Calculated properties

C5H8IN3 (P21/c); r2SCAN+rVV10; electrons per atom (filled shells, C 2p): 2.6; band centre from the valence band top (filled shells, C 2p): -6.09 eV; electrons per atom (filled shells, H 1s): 0.6; band centre from the valence band top (filled shells, H 1s): -6.69 eV; electrons per atom (filled shells, N 2p): 3.3; band centre from the valence band top (filled shells, N 2p): -5.42 eV
Ca-La-Pd-Zn compound CaLaPd2Zn2 (P-3m1); r2SCAN meta-GGA; electrons per atom (filled shells, Zn 3d): 10; band centre from the Fermi level (filled shells, Zn 3d): -7.42 eV